{"compound": "gaseous HfCl(OMe)3", "system": "name: chlorotrimethoxohafnium", "method": "G0W0@ωB97X-D3(BJ)//ωB97X-D3(BJ)", "remark": "not checked against measurements", "IE of occupied level 1, numbered from the top with degenerate levels merged [eV]": 10.5, "IE of occupied level 2, numbered from the top with degenerate levels merged [eV]": 10.6, "IE of occupied level 3, numbered from the top with degenerate levels merged [eV]": 11.1, "IE of occupied level 4, numbered from the top with degenerate levels merged [eV]": 11.3, "IE of occupied level 5, numbered from the top with degenerate levels merged [eV]": 11.7, "IE of occupied level 6, numbered from the top with degenerate levels merged [eV]": 12.3}
{"compound": "reaction of ReCl5 with H2O2 to form Re(OOH)Cl4 and HCl in the gas phase", "method": "PBE0-D3(BJ)//ωB97X-D3(BJ)", "remark": "the same calculation in ωB97M-V missed its lab check on activation energies; strong spin-orbit coupling is left out", "enthalpy of activation at 298 K (triplet pathway, from separated reactants) [kJ/mol]": 6.0}
{"compound": "interstitial H near the interface of SiO2 on the polar faces of GaN", "system": "1.6 Å into the amorphous SiO2 from interface 1, the Ga face, (0001), of GaN against SiO2, bonded to 1 O at charge +1, bonded to 1 Ga at charge -1", "method": "hybrid DFT (HSE06)", "remark": "one site in one model", "M_tot (spin) for charge state +1 [μ_B]": 0.00, "shortest interatomic distance from the H atom to a bonded neighbour, O, charge state +1 [Å]": 0.984, "IAO charge of the H atom, charge state +1 [e]": 0.43}
{"compound": "amorphous In-Zn oxide (In:Zn = 1:2)", "system": "O atom (bonded to 1 In and 3 Zn; 2.60 Å from the defect) at interstitial H (charge -1; as a hydroxyl; nearest metals Zn at 2.5 Å, Zn at 2.7 Å, In at 2.8 Å, Zn at 2.8 Å and In at 3.1 Å)", "method": "HSE06 on r2SCAN geometries", "remark": "such values missed their lab check; a learned potential made the glass; it may ionize in a larger cell; metals trap two of the electrons, and in HSE06 such forms are almost never as stable as charge +1; includes a lasting rearrangement of the glass", "C_Q(¹⁷O) [MHz]": 4.49}
{"compound": "bilayer of GaSe-type Ga2SSe (Se-Ga-Ga-S from the bottom) on ZrS2 in AbC BaaB stacking", "system": "bottom-up stacking notation, uppercase anions, strained into a commensurate 1×1 cell", "method": "rev-vdW-DF2 with spin-orbit coupling", "remark": "not checked against measurements", "valence-band maximum (VBM) energy referenced to the upper vacuum level, at a fraction 0.21 of the path from Γ to K [eV]": -6.250, "layer 1 character of the valence-band maximum (bottom layer = 1) [%]": 10, "layer 2 character of the valence-band maximum (bottom layer = 1) [%]": 90, "CBM energy at the M point referenced to the top-surface vacuum level [eV]": -5.723, "contribution of layer 1 from the bottom to the conduction band minimum [%]": 99, "contribution of layer 2 from the bottom to the conduction band minimum [%]": 1}
{"compound": "amorphous Ga2O3", "system": "O atom (bonded to 3 Ga; 3.77 Å from the defect) at interstitial H (charge -1; as H on metal; nearest metals Ga at 1.6 Å, Ga at 2.3 Å, Ga at 3.0 Å, Ga at 3.1 Å and Ga at 3.2 Å)", "method": "DFT (r2SCAN)", "remark": "not checked against measurements; a learned potential made the glass; usually not the lowest form at this charge; without the cell's charged background, about 0.2 eV higher per unit of positive charge; with the core hole its sign may differ", "initial-state O 1s binding energy relative to the average for oxygen in the defect-free film [eV]": -0.34, "initial-state O 1s core-level binding energy shift relative to the same atom in the defect-free structure [eV]": -0.06}
{"compound": "monolayer PtSSe on monolayer GaS, Se-Pt-S from the bottom, in AbbA CaB stacking", "system": "bottom-up stacking notation, uppercase anions, strained into a commensurate 1×1 cell", "method": "rev-vdW-DF2 with spin-orbit coupling", "remark": "not checked against measurements", "vacuum-aligned VBM (top-side vacuum, at fractional distance 0.27 from Γ to M) [eV]": -6.414, "layer 1 character of the valence-band maximum (bottom layer = 1) [%]": 4, "layer 2 character of the valence-band maximum (bottom layer = 1) [%]": 96, "CBM energy at 0.76 of the distance from Γ to K, referenced to the top-surface vacuum level [eV]": -5.072, "contribution of layer 1 from the bottom to the conduction band minimum [%]": 2, "contribution of layer 2 from the bottom to the conduction band minimum [%]": 98}
{"compound": "amorphous In-Ga-Zn oxide (In:Ga:Zn = 2:1:1)", "system": "defect-free", "method": "r2SCAN ΔSCF", "remark": "such values missed their lab check; a learned potential made the glass", "change in mean BE difference (O 1s minus In 3d) relative to crystalline In2O3, upper extreme of 8 quenched samples [eV]": 0.09, "1σ spread of the change in the mean binding energy difference (O 1s − In 3d) across 8 quenched samples [eV]": 0.04, "average over 8 quenched samples of the change in the mean O 1s less Zn 2p binding-energy difference relative to crystalline ZnO [eV]": -0.46, "change in the average core-level binding-energy difference O 1s minus Zn 2p from crystalline ZnO, minimum among 8 quenched samples [eV]": -0.56, "change in mean BE difference (O 1s minus Zn 2p) relative to crystalline ZnO, upper extreme of 8 quenched samples [eV]": -0.26, "1σ spread of the change in the mean binding energy difference (O 1s − Zn 2p) across 8 quenched samples [eV]": 0.09}
{"compound": "Si2H6 on NiSi(111), Ni/Si-terminated, precovered with EtCp at 1.9 nm⁻²", "system": "1.54 nm² surface supercell", "method": "r2SCAN+rVV10//rev-vdW-DF2", "remark": "the same calculation in rev-vdW-DF2 missed its lab check on clean surfaces", "surface binding energy of the adsorbate, Eb (negative if bound) [eV]": -0.44}
{"compound": "rearranged form of amorphous SiO2 with free OH, then modified (added HF: 5.5 per nm²)", "system": "recoil ejection of H from the surface, kick along the outward normal to the H atom and not to its ligands, which has 1 H-F bond to the surface or its ligands and lies 2.42 Å below the highest atom, 1.45 nm² cell at 0 K", "method": "r2SCAN molecular dynamics", "remark": "not checked against measurements; may be off, as the trajectory didn't conserve energy well; a learned potential made the glass; from the kinematics of one elastic head-on hit from behind, so not a sputtering threshold", "minimum He projectile energy E_min for the threshold recoil [eV]": 9.66, "minimum Ne projectile energy E_min for the threshold recoil [eV]": 34.3, "minimum Ar projectile energy E_min for the threshold recoil [eV]": 64.7, "minimum Kr projectile energy E_min for the threshold recoil [eV]": 132, "minimum Xe projectile energy E_min for the threshold recoil [eV]": 205, "threshold electron energy for knock-on ejection [keV]": 2.85}
{"compound": "niobium diboride", "space_group": "P6/mmm", "system": "vacancy-mediated migration of tin, substituting for Nb, as a complex with a vacant Nb site", "method": "DFT (r2SCAN)", "remark": "not checked against measurements; the ideal crystal is unstable in this method", "impurity–vacancy binding energy (positive if attractive) [eV]": 0.45}
{"compound": "aqueous MoO2(OH)-OMoO2OH + H2PO4⁻ reaction (Mo–O cleavage, MoO3 cluster model)", "system": "3 additional explicit waters, etchant concentration 1 mol/L, via initial coordination of the entering group to the metal", "method": "ωB97M-V/SMD//B3LYP-D4", "remark": "this method missed its lab check; the metal has fewer neighbors than in many solids, so may react far more easily than its film; the metal may hold too few waters; ωB97M-V's barriers on metals are below measured ones; forms with a further bridge, which can be much lower, were left out", "gas-phase electronic contribution to the activation free energy at 25 °C [kJ/mol]": 87.9, "solvation contribution to the Gibbs free energy of activation (implicit solvent, 25 °C) [kJ/mol]": -51.0, "contribution of the zero-point energy change to the free energy of activation at 25 °C [kJ/mol]": -8.2, "ΔH_therm contribution to ΔG‡(25 °C) [kJ/mol]": -1.6, "entropy correction (-TΔS) to the Gibbs activation energy at 25 °C [kJ/mol]": 4.5}